First-principles data

At the ωB97M-V//r2SCAN+rVV10 level, the reaction Ru(CO)3(tmm·H)* + H2 → RuH(CO)3(tmm·H)* + H* (with that H on an atom that held the fragment) on methylated amorphous SiO2 (a model of SiOCH), with 2.8 Si-CH3 and 1.4 OH per nm², carrying the product of O-H* + Ru(tmm)(CO)3 → O-Ru(CO)3(tmm·H)* (1.45 nm² supercell) (remark: not checked against measurements; one patch of a glass that a learned potential made; the precursor's own reaction is doubtful; the reference surface relaxed to a lower form; the slab may have a lower form; the surface rearranged as it relaxed) shows a transition-state energy referenced to the reactants at infinite separation of 1.37 eV and a reaction energy before product desorption, relative to the separated reactants of 0.27 eV.
At the r2SCAN+rVV10 level, the reaction N-H* + HfCl4 → N-HfCl3* + HCl at a full inhibitor layer of 1,2-ethanedithiol (bound by ethanedithiol + NH2* → C2H5S2* + NH3; 3.4 per nm²) on amorphous Si3N4 with 4.3 NH2 and 4.3 NH per nm² (1.16 nm² cell) (remark: not checked against measurements; from a constrained structure, not a true saddle; its edge-sharing tetrahedra may be unusually reactive; one patch of a glass that a learned potential made; the reference layer relaxed to a lower form; the slab has a lower form) shows a transition-state energy referenced to the reactants at infinite separation of 0.79 eV, an activation energy from the adsorbed state of 2.05 eV and a transition-state energy difference between the inhibited and uninhibited surfaces (inhibited − uninhibited, each at its best site) of 2.08 eV.
At the rev-vdW-DF2//r2SCAN+rVV10 level, the reaction [CH3O3S]* + MoO2Cl2 → Cl* + [CH3O3S]MoO2Cl at a full inhibitor layer of methanesulfonic acid (bound by MeSO3H + OH* → CH3SO3* + H2O; 3.6 per nm²), less one molecule per cell, on amorphous Al2O3 with 7.2 OH/nm² (1.11 nm² supercell) (remark: not checked against measurements; one patch of a glass that a learned potential made; the slab has a lower form) shows a transition-state energy referenced to the reactants at infinite separation of 0.61 eV, an activation energy from the adsorbed state of 1.66 eV, a reaction energy before product desorption, relative to the separated reactants of -0.58 eV and a reaction energy from the separated reactants to the separated products of 0.69 eV.
At the optB88-vdW//r2SCAN+rVV10 level, the reaction HfCp(NMe2)3 → Hf(C5H5)(NMe2)2* + NMe2* (HfCp(NMe2)3 = (cyclopentadienyl)tris(dimethylamido)hafnium) at a full inhibitor layer of acetic acid (bound by AcOH → C2H3O2* + ½ H2; 7.6 per nm²) on bare Ru(0001) surface (1.57 nm² supercell) (remark: not checked against measurements; a structure isn't fully relaxed; a surface atom is drawn up, over an unknown barrier; from a constrained structure, not a true saddle) shows a transition-state energy referenced to the reactants at infinite separation of 6.28 eV, an activation energy from the adsorbed state of 7.06 eV and a transition-state energy difference between the inhibited and uninhibited surfaces (inhibited − uninhibited, each at its best site) of 7.99 eV.
At the optB88-vdW//r2SCAN+rVV10 level, the reaction [C5H7O2]* + MoOF4 → F* + [C5H7O2]MoOF3* at a full inhibitor layer of acetylacetone (enol) (bound by Hacac → C5H7O2* + ½ H2; 3.4 per nm²) on clean TiN(100) surface (1.78 nm² supercell) (remark: not checked against measurements) shows a transition-state energy referenced to the reactants at infinite separation of 0.01 eV and a reaction energy before product desorption, relative to the separated reactants of -0.83 eV.
According to rev-vdW-DF2//r2SCAN+rVV10, the reaction Hf(NMe2)4 → Hf(NMe2)3* + NMe2* (Hf(NMe2)4 = tetrakis(dimethylamido)hafnium) at a full inhibitor layer of methanethiol (bound by MeSH → CH3S* + ½ H2; 8.1 per nm²), less one molecule per cell, on bare W(110) surface (1.48 nm² supercell) (remark: not checked against measurements; a higher saddle may lie on the way; an unconfirmed saddle; the inhibitors move aside, over an unknown barrier; the reference layer relaxed to a lower form) has a transition-state energy referenced to the reactants at infinite separation of 2.90 eV, an activation energy from the adsorbed state of 3.57 eV and a transition-state energy difference between the inhibited and uninhibited surfaces (inhibited − uninhibited, each at its best site) of 5.90 eV.
At the optB88-vdW//r2SCAN+rVV10 level, the reaction [C4H9O3P]H* + MoCl5 → [C4H9O3P]MoCl4* + HCl at a full inhibitor layer of butylphosphonic acid (bound by BuPO3H2 + OH* → PC4H10O3* + H2O; 3.3 per nm²), less one molecule per cell, on amorphous HfO2 with 6.7 OH/nm² (1.19 nm² supercell) (remark: not checked against measurements; from a constrained structure, not a true saddle; one patch of a glass that a learned potential made; the true top may be higher) shows a transition-state energy referenced to the reactants at infinite separation of 0.26 eV and an activation energy from the adsorbed state of 1.75 eV.
At the optB88-vdW//r2SCAN+rVV10 level, the reaction Ru(tmm)(CO)3 → Ru(tmm)(CO)2* + CO* (Ru(tmm)(CO)3 = tricarbonyl(trimethylenemethane)ruthenium) at a full inhibitor layer of diethyl sulfide (bound by Et2S → C4H9S* + ½ H2; 2.7 per nm²), less one molecule per cell, on bare Cu(111) surface (1.48 nm² supercell) (remark: not checked against measurements; the inhibitors move aside, over an unknown barrier) shows a transition-state energy referenced to the reactants at infinite separation of 0.16 eV, an activation energy from the adsorbed state of 0.43 eV, a transition-state energy difference between the inhibited and uninhibited surfaces (inhibited − uninhibited, each at its best site) of 0.20 eV and a reaction energy before product desorption, relative to the separated reactants of -0.64 eV.